Computed values

Calculations on wurtzite-type GaN with scandium substituted on 8.33% of the cation sites ((0001) film at +2% biaxial strain, one quasi-random Ga44Sc4N48 cell, single domain) with r2SCAN+rVV10 (remark: not checked against measurements) yield an e33 of 1.34 C/m2, an e31 of -0.30 C/m2, an e15 of -0.19 C/m2 and an effective e<sub>31</sub> of a clamped film of -0.73 C/m2.
With DFT (PBEsol), we obtain for wurtzite AlN alloyed with Zn and Mo at 12.5% and 4.17% of the cation sites, respectively (stress-free, one quasi-random Al40Zn6Mo2N48 cell, single domain) (remark: not checked against measurements; the gap is narrow, which makes responses unsure) an e33 of 1.68 C/m2, an e31 of -0.61 C/m2, an e15 of -0.30 C/m2 and an effective e<sub>31</sub> of a clamped film of -1.22 C/m2.
Calculations on polar orthorhombic (Pca21) Hf0.5Zr0.5O2 with Ti on 12.5% of the cation sites ((001) film at 0% biaxial strain, one quasi-random Hf14Zr14Ti4O64 cell, single domain, axis 1 the long one and 3 along the polarization as counted from fluorite) with DFT-LDA (remark: not checked against measurements) yield an e33 of -1.88 C/m2, an e31 of -2.13 C/m2, an e32 of -1.93 C/m2, an e15 of -0.39 C/m2 and an e24 of 0.85 C/m2.
Calculations on wurtzite GaN with 8.33% of the anions replaced by As (stress-free, Ga48N44As4 cell, single domain) with r2SCAN+rVV10 (remark: not checked against measurements) yield an e33 of 0.76 C/m2, an e31 of -0.34 C/m2, an e15 of -0.25 C/m2 and an effective e<sub>31</sub> of a clamped film of -0.53 C/m2.
Calculations on wurtzite AlN with In on 4.17% of the cation sites and Y on 4.17% of the cation sites (stress-free, one quasi-random Al44In2Y2N48 cell, single domain) with HSE06 hybrid DFT (remark: not checked against measurements) yield an e33 of 1.58 C/m2, an e31 of -0.62 C/m2, an e15 of -0.34 C/m2 and an effective e<sub>31</sub> of a clamped film of -1.14 C/m2.
Calculations on wurtzite-type Al<sub>0.67</sub>Sc<sub>0.33</sub>N substituted with zinc on 18.8% of the cation sites and compensating nitrogen vacancies on 6.25% of the nitrogen sites (stress-free, one quasi-random Al23Sc16Zn9N45 cell, single domain) with DFT-LDA (remark: not checked against measurements) yield an e33 of 2.58 C/m2, an e31 of -0.58 C/m2, an e15 of -0.17 C/m2 and an effective e<sub>31</sub> of a clamped film of -2.64 C/m2.
Calculations on vacancy-compensated Bi-doped Pca2₁ ZrO<sub>2</sub>, Bi on 12.5% of cation sites and vacancies on 3.12% of O sites (stress-free, one quasi-random Zr28Bi4O62 cell, single domain, axis 1 the long one and 3 along the polarization as counted from fluorite) with r2SCAN meta-GGA (remark: not checked against measurements) yield an e33 of -1.64 C/m2, an e31 of -2.01 C/m2, an e32 of -1.98 C/m2, an e15 of -0.46 C/m2 and an e24 of 0.68 C/m2.
With r2SCAN meta-GGA, we obtain for wurtzite GaN with Mg on 16.7% of the cation sites and Zr on 16.7% of the cation sites ((0001) film at -2% biaxial strain, one quasi-random Ga32Mg8Zr8N48 cell, single domain) (remark: not checked against measurements) an e33 of 1.15 C/m2, an e31 of -0.62 C/m2, an e15 of -0.40 C/m2 and an effective e<sub>31</sub> of a clamped film of -1.08 C/m2.
Calculations on wurtzite GaN with Mg on 25% of the cation sites and Zr on 25% of the cation sites (stress-free, one quasi-random Ga24Mg12Zr12N48 cell, single domain) with HSE06 hybrid DFT (remark: not checked against measurements) yield an e33 of 2.67 C/m2, an e31 of -0.49 C/m2, an e15 of -0.24 C/m2 and an effective e<sub>31</sub> of a clamped film of -2.24 C/m2.
Calculations on wurtzite ZnO alloyed with Li and In at 25% and 25% of the cation sites, respectively (stress-free, one quasi-random Zn24Li12In12O48 cell, single domain) with r2SCAN+rVV10 (remark: not checked against measurements) yield an e33 of 1.95 C/m2, an e31 of -0.72 C/m2, an e15 of -0.54 C/m2 and an effective e<sub>31</sub> of a clamped film of -2.33 C/m2.
With r2SCAN+rVV10, we obtain for Y,W-codoped polar orthorhombic Hf<sub>0.5</sub>Zr<sub>0.5</sub>O<sub>2</sub> (Pca2₁) with 12.5% Y and 6.25% W on the cation sites (stress-free, one quasi-random Hf13Zr13Y4W2O64 cell, single domain, axis 1 the long one and 3 along the polarization as counted from fluorite) (remark: not checked against measurements) an e33 of -1.77 C/m2, an e31 of -2.04 C/m2, an e32 of -1.74 C/m2, an e15 of -0.30 C/m2 and an e24 of 0.63 C/m2.
Calculations on wurtzite-type Ga<sub>0.75</sub>Sc<sub>0.25</sub>N with yttrium substituted on 2.08% of the cation sites (stress-free, one quasi-random Ga35Sc12YN48 cell, single domain) with DFT (PBEsol) (remark: not checked against measurements) yield an e33 of 1.56 C/m2, an e31 of -0.52 C/m2, an e15 of -0.28 C/m2 and an effective e<sub>31</sub> of a clamped film of -1.26 C/m2.